First-principles data

LaF<sub>3</sub>(0001) slab, ligand transfer F* + BF2Cl → Cl* + BF3, which hands Cl to a top La atom (originally bonded to 9 F), simulation cell with a 1.33 nm² cross-section parallel to the surface by r2SCAN+rVV10 => Bader charge of the reacting La atom at the transition state 2.38 e, Bader charge of the reacting F atom at the transition state -0.86 e, Bader charge of the reacting B atom at the transition state 2.47 e, Bader charge of the reacting Cl atom at the transition state -0.71 e
GaN, beryllium interstitial adjacent to gallium-site boron, charge +2, Cs symmetry, local vibrational mode: the 12th highest of 13, shared by the defect's Be and B, in a phonon gap by r2SCAN meta-GGA (remark: its lab check passed, but had no case like this) => harmonic wavenumber ν̃ 370 cm⁻¹, mode wavenumber in the harmonic approximation (defect B as B-10 rather than B-11) 373 cm⁻¹